Computed values

PBEsol on HSE06 geometries gives Al-site Zr neighboring Al-site Y in alpha-alumina (R-3c) (charge 0, spin 1/2, about C3 symmetry, nucleus: Al with 6 O at 1.84 to 2.01 Å, 3.52 Å from the atom with the most spin, mean of 3 alike) a ²⁷Al C_Q of -4.31 MHz and a N↑ − N↓ in the atom's Voronoi cell of 0.001 electrons. DD-PBE0 on HSE06 geometries gives Al-site Ni in AlN (aluminum nitride) (charge -2, spin 1/2, about Cs symmetry, nucleus: Al with 4 N at 1.83 to 1.91 Å, 3.1 Å from the atom with the most spin, mean of 2 alike) a ²⁷Al C_Q of -5.49 MHz and a N↑ − N↓ in the atom's Voronoi cell of 0.003 electrons.